{"compound": "MnPdS2 (11-20)", "space_group": "R-3m, rhombohedral", "system": "9.3 Å thick film", "method": "r2SCAN", "surface energy per unit area [J m-2]": 0.48}
{"compound": "2H-NbTe2", "space_group": "P63/mmc", "system": "sheet, 3 layers", "method": "r2SCAN+D3(BJ)", "average nearest-neighbor distance ⟨dNN⟩ [angstrom]": 2.796, "distance between the outermost atomic planes [angstrom]": 17.26, "average layer spacing d_avg [angstrom]": 6.800}
{"compound": "CaGa2Al2", "space_group": "P4/nmm", "method": "rVV10", "density of states N(E) averaged over approximately EF ± 0.2 eV [states/eV per atom]": 0.225}
{"compound": "NiAgCu5 (100)", "space_group": "I4mm, tetragonal", "system": "5.3 Å thick film", "method": "HSE06", "workfunction [eV]": 4.32}
{"compound": "Rb2CdO2 (010)", "space_group": "Pbcn, orthorhombic", "system": "9.5 Å thick film", "method": "r2SCAN", "surface energy per unit area [J m-2]": 0.58}
{"compound": "Mg2Rh3In", "space_group": "Cmmm, orthorhombic", "method": "HSEsol", "calculated VBM–CBM gap [eV]": 0.00}
{"compound": "HfTeSe4", "system": "Y substituting for Hf in a sheet, 25% Y", "method": "HSE06", "calculated largest energy gap near the Fermi level [eV]": 1.516, "calculated gap between the highest occupied and lowest unoccupied levels [eV]": 0.000}
{"compound": "V3RuTe6", "space_group": "R-3, rhombohedral", "method": "BEEF-vdW", "remark": "not the ground state", "formation energy per atom [eV/atom]": -0.23}
{"compound": "L12 PtNi3", "space_group": "Pm-3m, cubic", "system": "Au at the Pt position (Au_Pt), 1 in every 8 substituted", "method": "r2SCAN+rVV10", "remark": "doubtful: the cells may be in different spin or electronic states, so their differences needn't come from the stated change", "ΔE_sub [eV]": 0.67}
{"compound": "KP (100)", "space_group": "P212121, orthorhombic", "system": "6.0 Å thick film", "method": "PBEsol", "surface energy per unit area [J m-2]": 0.32}
{"compound": "RhAuIn4 (101)", "space_group": "P4/mmm, tetragonal", "system": "14.8 Å thick film", "method": "PBEsol", "surface energy per unit area [J m-2]": 0.84}
{"compound": "eta2-AlCu", "system": "Sn at the Cu position (Sn_Cu) (site 3 of 3), 1 in every 15 substituted", "method": "BEEF-vdW", "remark": "doubtful: it includes the strain energy of another functional's geometry", "ΔE_sub [eV]": 2.53}
{"compound": "Ba2CaO3", "space_group": "Immm", "method": "MACE-MPA-0 (machine-learned potential)", "V/N [Å^3/atom]": 19.2}
{"compound": "Ca3Ni2Ga3", "space_group": "P21/m, monoclinic", "method": "r2SCAN+SOC", "density of states N(E) averaged over approximately EF ± 0.4 eV [states/eV per atom]": 0.585}
{"compound": "Nb2CuCS2", "space_group": "P3m1", "system": "neutral Cu-on-S antisite (6-fold site), 24-atom cell, from the pure elements", "method": "TM", "remark": "doubtful: it includes the strain energy of another functional's geometry", "defect formation energy [eV]": 3.06}
{"compound": "HfTaTe2Se2", "space_group": "P2/m, monoclinic", "method": "LDA", "density of states N(E) averaged over approximately EF ± 0.4 eV [states/eV per atom]": 0.450}